When the reaction Si-OH + H2O → Si-OH + H2O of one molecule with one Si-OH bond in amorphous SiO2 with one OH group to six Si (modelled as Si36O75H6) (at one 1.62 Å bond picked for a low transition state, with the attacked Si bonded to 4 O, and the leaving O to 1 H and 1 Si at an angle of 114° to the bond, with the molecule beside it, before it reacts) is calculated with r2SCAN+rVV10 (remark: the glass is a bond-switching model), the Bader charge on Si at the site of attack is 3.25 e, the Bader charge of the leaving oxygen is -1.47 e, the atoms-in-molecules (AIM) net charge of the molecule's oxygen is -1.27 e and the transferred-H Bader charge is 0.63 e.
When the reaction Si-CH3 + HF → Si-F + CH4 of one molecule with one Si-CH3 bond in hydrogenated amorphous SiC with 42 atomic percent hydrogen (simulated as Si₄₀C₄₄H₆₀) (at one 1.88 Å bond picked as typical, with the attacked Si bonded to 1 H and 3 C, and the leaving C to 3 H and 1 Si at angles of 109°, 111° and 115° to the bond, at the transition state) is calculated with r2SCAN+rVV10 (remark: the glass is a bond-switching model), the Bader charge on Si at the site of attack is 2.68 e, the Bader charge of the leaving carbon is -0.40 e, the atoms-in-molecules (AIM) net charge of the molecule's fluorine is -0.80 e and the transferred-H Bader charge is 0.19 e.
We ran r2SCAN+rVV10 on the reaction Si-O + HF → Si-F + H-O of one molecule with one Si-O bond in Si₂N₂O glass (at one 1.64 Å bond picked as typical, with the attacked Si bonded to 1 O and 3 N, and the leaving O to 2 Si at an angle of 114° to the bond, before the molecule comes) (remark: a learned potential made the glass) and found that its Bader charge on Si at the site of attack is 3.15 e and its Bader charge of the leaving oxygen is -1.63 e.
We ran r2SCAN+rVV10 on the reaction Si-CH3 + HF → Si-F + CH4 of one molecule with one Si-CH3 bond in porous organosilica glass (SiCOH) with Me/Si = 2/3 (simulation cell: Si₂₇C₁₈O₄₅H₅₄) (one representative 1.84 Å Si–C bond, first shell of attacked Si: 3 O + 1 C, of leaving C: 3 H + 1 Si at 110°, 111° and 112° from the bond, values for the reacted structure) (remark: the glass is a bond-switching model) and found that its Bader charge on Si at the site of attack is 3.28 e and its atoms-in-molecules (AIM) net charge of the molecule's fluorine is -0.85 e.
When the reaction Si-H + HF → Si-F + H2 of one molecule with one Si-H bond in non-crystalline SiCN hydrogenated to 39 at.% H (cell formula Si₃₆N₂₂C₂₈H₅₄) (at one 1.49 Å bond picked for a low transition state, with the attacked Si bonded to 1 H, 2 N and 1 C, and the leaving H to 1 Si, at the transition state) is calculated with r2SCAN+rVV10 (remark: the glass is a bond-switching model; other bonds change too; the highest of 2 saddles), the Bader charge on Si at the site of attack is 2.83 e, the Bader charge of the leaving hydrogen is -0.01 e, the atoms-in-molecules (AIM) net charge of the molecule's fluorine is -0.87 e and the transferred-H Bader charge is 0.01 e.
When the reaction Si-O + H2O → Si-OH + H-O of one molecule with one Si-O bond in P2O5-SiO2 glass with an atomic ratio Si:P of 8:1 (model composition Si₃₂P₄O₇₄) (at one 1.65 Å bond picked for a low product, with the attacked Si bonded to 4 O, and the leaving O to 1 P and 1 Si at an angle of 130° to the bond, before the molecule comes) is calculated with r2SCAN+rVV10 (remark: the glass is a bond-switching model), the Bader charge on Si at the site of attack is 3.27 e and the Bader charge of the leaving oxygen is -1.58 e.
When the reaction Si-H + HF → Si-F + H2 of one molecule with one Si-H bond in non-crystalline SiCN hydrogenated to 21 at.% H (cell formula Si₄₆N₃₂C₂₆H₂₈) (at one 1.49 Å bond picked as typical, with the attacked Si bonded to H at 1.49, N at 1.87, C at 1.88 and C at 1.98 Å, and the leaving H to 1 Si, in the product) is calculated with r2SCAN+rVV10 (remark: the glass is a bond-switching model), the Bader charge on Si at the site of attack is 2.92 e and the atoms-in-molecules (AIM) net charge of the molecule's fluorine is -0.87 e.
When the reaction Si-C + HBr → Si-Br + H-C of one molecule with one Si-C bond in amorphous SiBCN containing 8 atomic percent hydrogen (modeled as Si₂₈B₂₄N₅₄C₈H₁₀) (at one 1.89 Å bond picked for a low transition state and as typical, with the attacked Si bonded to 2 N and 2 C, and the leaving C to 1 B and 3 Si at angles of 81°, 103° and 115° to the bond, in the product) is calculated with r2SCAN+rVV10 (remark: the glass is a bond-switching model; other bonds change too; the molecule splits at another bond first), the Bader charge on Si at the site of attack is 2.84 e, the Bader charge of the leaving carbon is -2.02 e, the atoms-in-molecules (AIM) net charge of the molecule's bromine is -0.68 e and the transferred-H Bader charge is -0.06 e.
When the reaction Si-N + NH3 → Si-NH2 + H-N of one molecule with one Si-N bond in amorphous Si₅₂N₅₆H₁₆ (a model of Si-rich SiN:H at 13 at.% H concentration) (at one 1.71 Å bond picked as typical, with the attacked Si bonded to 1 H and 3 N, and the leaving N to 3 Si at angles of 115° and 118° to the bond, in the product) is calculated with r2SCAN+rVV10 (remark: the glass is a bond-switching model; other bonds change too; the attacked bond doesn't fully break), the Bader charge on Si at the site of attack is 3.02 e, the Bader charge of the leaving nitrogen is -1.99 e, the atoms-in-molecules (AIM) net charge of the molecule's nitrogen is -1.69 e and the transferred-H Bader charge is 0.42 e.
We ran r2SCAN+rVV10 on the reaction Si-O + H2 → Si-H + H-O of one molecule with one Si-O bond in organosilica glass (SiCOH) with Si:CH3 = 3:1 (model composition Si₃₀C₁₀O₅₅H₃₀) (at one typical 1.61 Å bond of the attacked SiO4 unit, leaving O shared by 2 Si with a bond angle of 142°, molecule adjacent prior to reaction) (remark: the glass is a bond-switching model) and found that its Bader charge on Si at the site of attack is 3.27 e, its Bader charge of the leaving oxygen is -1.64 e, its net atomic charge of the molecule's attacking H from Bader analysis is 0.00 e and its transferred-H Bader charge is 0.00 e.
When the reaction Si-O + H2O → Si-OH + H-O of one molecule with one Si-O bond in amorphous SiO_x (x = 1.75) in a supercell of composition Si₄₀O₇₀ (at one 1.64 Å bond picked for a low transition state and for a low product, with the attacked Si bonded to 3 O and 1 Si, and the leaving O to 2 Si at an angle of 139° to the bond, before the molecule comes) is calculated with r2SCAN+rVV10 (remark: the glass is a bond-switching model), the Bader charge on Si at the site of attack is 2.63 e and the Bader charge of the leaving oxygen is -1.63 e.
We ran r2SCAN+rVV10 on the reaction Si-N + H2O → Si-OH + H-N of one molecule with one Si-N bond in amorphous SiOCN containing 11 atomic percent hydrogen (modeled as Si₄₀O₄₀N₁₈C₁₀H₁₄) (at one 1.72 Å bond picked as typical, with the attacked Si bonded to 2 O and 2 N, and the leaving N to 3 Si at angles of 122° and 127° to the bond, at the transition state) (remark: the glass is a bond-switching model; the attacked bond doesn't fully break) and found that its Bader charge on Si at the site of attack is 3.19 e, its Bader charge of the leaving nitrogen is -2.14 e, its atoms-in-molecules (AIM) net charge of the molecule's oxygen is -1.34 e and its transferred-H Bader charge is 0.54 e.
We ran r2SCAN+rVV10 on the reaction Si-O + NH3 → Si-NH2 + H-O of one molecule with one Si-O bond in amorphous SiO2 of ordinary density, built by bond switching (at one 1.64 Å bond picked for a low product, with the attacked Si bonded to 4 O, and the leaving O to 2 Si at an angle of 143° to the bond, in the product) (remark: the glass is a bond-switching model) and found that its Bader charge on Si at the site of attack is 3.22 e, its Bader charge of the leaving oxygen is -1.51 e, its atoms-in-molecules (AIM) net charge of the molecule's nitrogen is -1.67 e and its transferred-H Bader charge is 0.67 e.
When the reaction Si-F + HBr → Si-Br + HF of one molecule with one Si-F bond in 7 at.% F-doped silica glass (SiOF) modeled as Si₃₆F₈O₆₈ (at one 1.58 Å bond picked for a low product, with the attacked Si bonded to 1 F and 3 O, and the leaving F to 1 Si, with the molecule beside it, before it reacts) is calculated with r2SCAN+rVV10 (remark: the glass is a bond-switching model), the Bader charge on Si at the site of attack is 3.28 e, the Bader charge of the leaving fluorine is -0.84 e, the atoms-in-molecules (AIM) net charge of the molecule's bromine is -0.15 e and the transferred-H Bader charge is 0.17 e.
We ran r2SCAN+rVV10 on the reaction Si-N + HF → Si-F + H-N of one molecule with one Si-N bond in Si₃N₄ glass (unreacted molecule adjacent to a 1.66 Å bond picked for a low-energy TS, target Si 4-fold coordinated by N, leaving N 3-fold by Si at 113° and 121° to the bond) (remark: a learned potential made the glass) and found that its Bader charge on Si at the site of attack is 3.06 e, its Bader charge of the leaving nitrogen is -2.33 e, its atoms-in-molecules (AIM) net charge of the molecule's fluorine is -0.83 e and its transferred-H Bader charge is 0.76 e.
When the reaction Si-H + HF → Si-F + H2 of one molecule with one Si-H bond in hydrogenated amorphous silicon (a-Si:H) containing 10% hydrogen (H₁₂Si₁₀₈ supercell) (at one 1.5 Å bond picked as typical, with the attacked Si bonded to H at 1.50, Si at 2.35, Si at 2.36 and Si at 2.36 Å, and the leaving H to 1 Si, at the transition state) is calculated with r2SCAN+rVV10 (remark: a learned potential made the glass), the Bader charge on Si at the site of attack is 0.45 e, the Bader charge of the leaving hydrogen is -0.44 e, the atoms-in-molecules (AIM) net charge of the molecule's fluorine is -0.79 e and the transferred-H Bader charge is 0.36 e.
We ran r2SCAN+rVV10 on the reaction Si-C + HCl → Si-Cl + H-C of one molecule with one Si-C bond in organosilicate glass (SiCOH) with 25% of the bridging O atoms replaced by CH₂ (Si₃₂C₁₆O₄₈H₃₂ supercell) (at the top of the barrier for cleaving one typical 1.86 Å bond between the attacked Si center with 2 O and 2 C ligands and a leaving C connected to 2 H and 2 Si at 107, 110 and 115 degrees to that bond) (remark: the glass is a bond-switching model) and found that its Bader charge on Si at the site of attack is 2.99 e, its Bader charge of the leaving carbon is -0.86 e, its atoms-in-molecules (AIM) net charge of the molecule's chlorine is -0.72 e and its transferred-H Bader charge is -0.04 e.
We ran r2SCAN+rVV10 on the reaction Si-N + H2 → Si-H + H-N of one molecule with one Si-N bond in a-SiN:H ([H] = 20 at.%, cell composition Si₄₄N₆₂H₂₆) (saddle-point configuration, one Si–N bond (1.75 Å) picked for low saddle-point energy, attacked Si bound to 4 N, leaving N shared by 3 Si, angles of 116° and 133° with this bond) (remark: the glass is a bond-switching model; other bonds change too; the attacked bond doesn't fully break) and found that its Bader charge on Si at the site of attack is 3.07 e, its Bader charge of the leaving nitrogen is -2.16 e, its net atomic charge of the molecule's attacking H from Bader analysis is -0.46 e and its transferred-H Bader charge is 0.30 e.
When the reaction Si-CH3 + H2O → Si-OH + CH4 of one molecule with one Si-CH3 bond in carbon-doped oxide (SiCOH) with one CH3 per Si (amorphous Si₂₂C₂₂O₃₃H₆₆ model) (one representative 1.84 Å Si–C bond, first shell of attacked Si: 3 O + 1 C, of leaving C: 3 H + 1 Si at 109°, 112° and 112° from the bond, values for the reacted structure) is calculated with r2SCAN+rVV10 (remark: the glass is a bond-switching model), the Bader charge on Si at the site of attack is 3.26 e and the atoms-in-molecules (AIM) net charge of the molecule's oxygen is -1.46 e.